Computed values

Crystal & System & Theory & Remark & ε(0/-1) − E_VBM, 4H-SiC [eV] \\
\hline
near-interfacial Si DB (three back bonds to C) with added O in a stack of SiO2 on {0001}-oriented 4H-SiC & 0.8 Å into the 4H-SiC from interface 1, the Si face, (0001), of 4H-SiC against SiO2 & TASK & one site in one model; one charge is only metastable; a lower structure may be missing; the passivant also bonds to other atoms; the same calculation in HSE06 missed its lab check & -0.20 \\